Computed values

r²SCAN+rVV10 run on a-HfO₂ with a surface OH coverage of 6.7 per nm², inhibitor layer of butyltrihydroxysilane (bound by Si(nBu)(OH)3 + OH* → SiC4H11O3* + H2O), 1.19 nm² supercell, coverage of 0.8 molecules/nm² (remark: one patch of a glass that a learned potential made; sensitive to the site; some protons have moved) finished: ⟨d(O–Hf)⟩ for bonds to the surface = 2.01 angstrom, average total Bader charge of the largest chemisorbed fragment of a molecule = -1.40 e, supercell dipole moment change from the uninhibited surface, positive when the positive end points to the vacuum = -0.37 e Å
CCSD(T)//ωB97X-D3(BJ) run on the gas-phase dissociative ionization e⁻ + SiMe2Et → SiMe2 + C2H5⁺ + 2 e⁻ (remark: not checked against measurements) finished: thermochemical threshold at 0 K = 10.58 eV
r²SCAN ΔSCF run on amorphous In-Ga-Zn oxide (In:Ga:Zn = 4:2:3), O atom (neighbours Zn at 1.96 Å (which has 4 O), Ga at 2.02 Å (3 O), Zn at 2.06 Å (4 O), In at 2.09 Å (6 O); 3.17 Å from the defect) at an O vacancy holding one H (charge -1; as H on metal; the missing O was bonded to 1 In, 1 Ga and 1 Zn; nearest metals Ga at 1.4 Å, In at 1.8 Å, Zn at 2.2 Å, In at 3.2 Å and Zn at 3.3 Å) (remark: not checked against measurements; a learned potential made the glass; it may ionize in a larger cell; metals trap two of the electrons, and in HSE06 such forms are almost never as stable as charge +1; without the cell's charged background, about 0.2 eV higher per unit of positive charge) finished: ΔBE(O 1s) relative to the O mean in the defect-free film = -0.14 eV
RPBE run on NiAs-type palladium monoantimonide finished: lattice parameter along the a axis = 4.176 angstrom, lattice parameter c = 5.740 angstrom; vs lab value: a = 4.078, c = 5.592 Å (B8_1 (NiAs type))
ωB97M-V//ωB97X-D3(BJ) run on gas-phase DEA reaction PF₂Br + e⁻ → PFBr⁻ + F (remark: not checked against measurements) finished: thermochemical threshold at 0 K = 3.94 eV
r²SCAN run on amorphous InGaZnO4 (cooled at 3 K/ps), Ga atom (neighbours O at 1.82, 1.85 and 1.85 Å; H at 1.66 Å; nearest metal Zn at 3.02 Å; 1.66 Å from the defect) at an O vacancy holding two H (charge +2; as one H on metal and a hydroxyl; the missing O was bonded to 1 In, 1 Ga and 1 Zn; nearest metals In at 2.0 Å, Ga at 2.0 Å, Zn at 2.5 Å, Zn at 2.9 Å and Ga at 2.9 Å) (remark: such values missed their lab check; a learned potential made the glass; the sign means little, as η is near 1) finished: ⁷¹Ga C_Q = 7.5 MHz, electric-field-gradient (EFG) asymmetry η = 0.98
ωB97M-V/SMD//B3LYP-D4 run on second intermediate in the aqueous cleavage of the Si-Si bond of Si(OSiH3)(SiH3)(OH)-SiH3 (a cluster model of silicon with oxygen) by water, 3 further explicit waters, in pure water, associative path; at this point: with the bond broken and a new group on the center finished: net atomic charge of the silicon centre from intrinsic atomic orbitals = 1.52 e, charge of the departing Si atom in the intrinsic atomic orbital basis = -0.22 e
HSE06 run on antiferrodistortive strontium titanium oxide, magnesium incorporated on the titanium sublattice (Mg_Ti), charge state -1, total spin 1/2, approximate point group C1 (remark: this charge is never the stable one; some of the distortion may be the host's own) finished: combined contribution of all magnesium atoms to the net spin magnetisation = 0.00 electrons, combined contribution of all oxygen atoms to the net spin magnetisation = 1.07 electrons, combined contribution of all strontium atoms to the net spin magnetisation = -0.01 electrons, combined contribution of all titanium atoms to the net spin magnetisation = -0.06 electrons
r²SCAN run on S occupying Al sites at the coincidence-lattice interface of IrAl(110) against Ta-terminated TaN(0001) (WC structure), solute at an Al site, 1.2 Å from the interface plane, 1.14 nm² of interface per solute atom, matching 9:16 surface unit cells, rotated 5.9°, TaN at -0.4% and -4.2% strain (remark: not checked against measurements; an idealized interface, with no sites tried inside the TaN) finished: ΔE_seg from a substitutional site in bulk IrAl (negative = attractive) = -2.26 eV
ωB97M-V//r²SCAN+rVV10 run on In(NMe2)3 adsorbed on bare wurtzite ZnO(10-10), adsorbed without dissociation, 0.54/nm² (remark: not checked against measurements; counts from the monomer, though the vapour can be largely dimers) finished: adsorption energy E_ads (negative = exothermic) = -4.44 eV
ωB97M-V//ωB97X-D3(BJ) run on gaseous TiCl3(NEt2), name: trichloro(diethylamido)titanium finished: N 2p contribution to the orbital from which the electron is removed in vertical ionisation = 56 %, Ti 3d contribution to the orbital from which the electron is removed in vertical ionisation = 12 %, Cl 3p contribution to the orbital from which the electron is removed in vertical ionisation = 11 %, C 2p contribution to the orbital from which the electron is removed in vertical ionisation = 10 %, H 1s contribution to the orbital from which the electron is removed in vertical ionisation = 8 %, rms radius of the orbital vacated by ionization without geometry relaxation = 1.8 angstrom
scalar-relativistic Hartree-Fock run on pair of neutral B and Xe atoms in vacuum, lowest-energy electronic solution found, vs. two non-interacting atoms (remark: not checked against measurements) finished: V(r = 2.8 Å) = 0.390 eV, V(r = 3 Å) = 0.234 eV
PBEsol run on NiAl (nickel monoaluminide) in #221, surface step running in the [010] direction on the (100) facet with aluminum termination, (501) vicinal model, 14.3 Å terrace width, non-reconstructed one-layer step, energetically preferred edge termination in PBEsol halfway between the chemical potential limits, 8-coordinate Al as its lowest-coordinated atom, aluminum deficiency of 0.5 atoms per edge repeat referenced to crystal and terraces finished: reduction in step energy per period due to relaxation = 112 meV, number of extra broken bonds per step period relative to the terraces (2.98 Å cutoff) = 2, period along the step edge = 2.86 angstrom, h_step = 2.86 angstrom
r²SCAN+rVV10 run on slab model of the orthorhombic Pca21 Hf₀.₅Zr₀.₅O₂ (001) surface (free-standing, 4 cation layers), polarization along c, alternating Hf and Zr planes, 1×2 supercell, 1 O²⁻ moved from the negative to the positive surface per 53 Å² cell (remark: not checked against measurements; it may have no barrier to the lower form; only metastable; the k-mesh can miss a band edge) finished: ionization energy at the positive polar face = 7.93 eV, ionization energy of the negative polar surface = 7.21 eV, electron affinity of the positive polar surface = 4.19 eV, χ (P⁻ surface) = 3.46 eV, calculated E_gap (counting any surface states) = 3.8 eV
harmonic transition-state theory on r²SCAN+rVV10//rev-vdW-DF2 run on MoOCl₄(ads) → MoOCl₃(ads) + Cl(ads) on Mo(110) at a C₂H₅ precoverage of 3.6 nm⁻², A = 1.12 nm² (remark: the same calculation in rev-vdW-DF2 missed its lab check on clean surfaces' barriers; the layer rearranges into a higher form than its reference, and a lower one may exist; an adsorbed state may be short-lived; it may split as it lands; may be too fast, as any rise to the separated fragments isn't counted) finished: decadic logarithm of the forward rate coefficient in s⁻¹ at 200 °C = 10.8, decadic logarithm of the forward rate coefficient in s⁻¹ at 300 °C = 11.1, decadic logarithm of the forward rate coefficient in s⁻¹ at 400 °C = 11.4
PBE0-D3(BJ) on r²SCAN+rVV10 geometries run on hydrogen-free a-SiOC containing 9 at.% carbon (Si₄₂C₁₀O₆₄ cell), reaction Si-O + H2 → Si-H + H-O of one molecule with one Si-O bond, at a typical Si–O–Si linkage of 134°, breaking bond 1.63 Å, target Si bonded to 4 O, leaving O to 2 Si (remark: barely checked against measurements; the glass is a bond-switching model; probably about 0.2 eV too low, to judge by coupled cluster on molecules) finished: reaction barrier measured from the free molecule and the empty glass = 2.55 eV, Ea (from the molecule's lowest state next to the bond) = 2.49 eV
r²SCAN run on amorphous indium-zinc oxide (1:1 In:Zn), O atom (of a hydroxyl; neighbours Zn at 2.06 Å (which has 4 O), In at 2.28 Å (6 O), In at 2.29 Å (6 O); H at 0.972 Å; 0.97 Å from the defect) at interstitial H (charge +1; as a hydroxyl; nearest metals Zn at 2.5 Å, In at 2.6 Å, In at 2.6 Å, Zn at 2.6 Å and Zn at 2.9 Å) (remark: not checked against measurements; a learned potential made the glass; includes a lasting rearrangement of the glass; without the cell's charged background, about 0.2 eV higher per unit of positive charge; with the core hole its sign may differ) finished: initial-state oxygen 1s core-electron binding energy minus its mean value in the film without defects = 0.92 eV, O 1s binding energy shift without final-state effects, relative to the same atom in the absence of the defect = 1.16 eV
HISS run on 4H-SiC in P63mc, Os on Si's site, on the quasi-cubic site of Si, net spin 1 μB at charge +1 and 0 μB at charge 0, in a metastable form at charge 0 (remark: such values missed their lab check) finished: 0 K emission peak width (FWHM) for capture of a CBM electron by the +1 charge state = 0.36 eV, full width at half maximum of the emission band at 0 K for hole capture at charge 0 = 0.36 eV
ωB97M-V//r²SCAN+rVV10 run on NF₃ on the (101) surface of α-cristobalite SiO₂ carrying 4.9 Si–CH₃ groups per nm², adsorbed without dissociation, 0.61/nm² (remark: not checked against measurements; at best metastable, as a reacted form is lower in r2SCAN+rVV10) finished: adsorption energy E_ads (negative = exothermic) = -0.19 eV
harmonic transition-state theory on optB88-vdW//rev-vdW-DF2 run on the reaction CHNH2* → CHNH* + H* on Al/Ir-terminated IrAl(110) (remark: the same calculation in rev-vdW-DF2 missed its lab check on barriers) finished: decadic logarithm of the forward rate coefficient in s⁻¹ at 200 °C = 4.3, decadic logarithm of the forward rate coefficient in s⁻¹ at 300 °C = 5.7, decadic logarithm of the forward rate coefficient in s⁻¹ at 400 °C = 6.8, log10 of the backward rate constant in site⁻¹ s⁻¹ at 300 °C and unit coverages = 3.2
r²SCAN+rVV10 run on tetragonal (P42/nmc) HfO2 with Si on 3.12% of the cation sites and Sn on 3.12% of the cation sites, stress-free, one quasi-random Hf30SiSnO64 cell (remark: not checked against measurements; the tetragonal cell is distorted, and is tetragonal only on average) finished: mean electronic dielectric constant = 4.67
r²SCAN run on LuCd₃ in #63, DFT-r2SCAN optimised structure, c0 < a0 < b0 finished: ballistic conductance per unit area across the (001) plane = 0.577 ×10¹⁵ S/m², ballistic conductance per unit area across the (100) plane = 0.392 ×10¹⁵ S/m², ballistic conductance per unit area across the (010) plane = 0.449 ×10¹⁵ S/m², ballistic conductance per unit area across the (110) plane = 0.402 ×10¹⁵ S/m², ballistic conductance per unit area across the (101) plane = 0.539 ×10¹⁵ S/m², ballistic conductance per unit area across the (011) plane = 0.566 ×10¹⁵ S/m²
harmonic transition-state theory on RPBE//rev-vdW-DF2 run on dissociation of adsorbed CCN into C2* and N* on Al-terminated RuAl(100) (remark: a much lower path may exist) finished: decadic logarithm of the forward rate coefficient in s⁻¹ at 200 °C = -14.3, decadic logarithm of the forward rate coefficient in s⁻¹ at 300 °C = -9.6, decadic logarithm of the forward rate coefficient in s⁻¹ at 400 °C = -6.2, log10 of the backward rate constant in site⁻¹ s⁻¹ at 300 °C and unit coverages = -5.4
PBEsol run on one adsorbed N atom on an Pt(111) substrate (remark: not checked against measurements) finished: adsorption energy relative to the free atom (negative = bound) = -5.339 eV
LDA on r²SCAN+rVV10 geometries run on vacuum-separated ZrO₂ (111) slab containing 4 cation planes and constructed from the nonpolar orthorhombic structure (space group Pbcn), bare slab, Miller indices for a 5.0 × 5.6 × 5.2 Å cell (remark: not checked against measurements; the Pbcn crystal isn't quite a minimum; it may have no barrier to the lower form; only metastable) finished: surface energy σ (mean of both faces) = 1.5 J/m^2, ΔE_tot w.r.t. the bulk P21/c phase = 745.5 meV per cation, absolute value of the vacuum-level discontinuity across the film = 0.00 eV
PBE0-D3(BJ)//ωB97X-D3(BJ) run on the gas-phase dissociative ionization e⁻ + SiH2(PH3) → SiH2 + PH3⁺ + 2 e⁻ (remark: not checked against measurements) finished: thermochemical threshold at 0 K = 10.94 eV
HSE06 run on beta-gallia, mercury incorporated on the gallium sublattice (Hg_Ga), most stable geometry for each charge state (remark: the supercell may bias an open shell's anisotropy; not checked against measurements) finished: algebraically smallest eigenvalue of Pij, the elastic dipole tensor, in the 0 charge state (positive if the crystal expands) = 10.2 eV, intermediate principal elastic dipole component, charge 0 (sign convention: positive = expansive) = 11.4 eV, largest eigenvalue of the defect force-dipole tensor at charge 0 (positive when the defect expands the lattice) = 17.6 eV
PW6B95-D3(BJ)//ωB97X-D3(BJ) run on post-reaction complex for the gas-phase ligand metathesis SiHCl₃ + AlH₃ → SiH₂Cl₂ + AlH₂Cl, spin multiplicity 1 (remark: not checked against measurements) finished: H_rel (298 K, separated reactants as zero) = -105.9 kJ mol⁻¹
PBEsol on HSE06 geometries run on corundum (aluminium oxide), fluorine incorporated on the oxygen sublattice (F_O), charge 0, spin 1/2, about C2 symmetry, nucleus: F with 2 Al at 1.78 Å, part of the defect, 2.5 Å from the atom with the most spin (remark: this charge is never the stable one; in a test radical the isotropic part was over 25% off the all-electron value) finished: isotropic part of the fluorine-19 hyperfine coupling = 1898 MHz, axial component b of the fluorine-19 hyperfine interaction (A∥ = a_iso + 2b) = 108 MHz
HSE06-D3(BJ)//r²SCAN+rVV10 run on biaxially strained (−1.5%) clean Si(001)-(2×1), reaction Si2H6(g) → SiH3* + SiH3* (dissociative adsorption; the two halves go to facing atoms of two dimer rows) at whichever two nearby dimer atoms give the lowest path (bare Si and bare Si), surface supercell of 2.29 nm² (remark: not checked against measurements) finished: adsorption energy of the reactant before it reacts (negative values mean binding) = -0.84 eV, reaction energy for the lowest-energy site found, from separated reactants to product = -2.72 eV
ωB97M-V//ωB97X-D3(BJ) run on the gas-phase dissociation TaO2Cl⁺ → TaOCl⁺ + O (remark: not checked against measurements) finished: ΔE of dissociation at 0 K = 4.33 eV
PBEsol + transition-state theory with r²SCAN vibrations run on Mo₃Si (trimolybdenum silicide) in #223, Si–vacancy pair on the Mo sublattice (remark: the same calculation in r2SCAN missed its lab check on diffusion in compounds) finished: log10(D_defect / cm² s⁻¹) at 300 °C = -17.7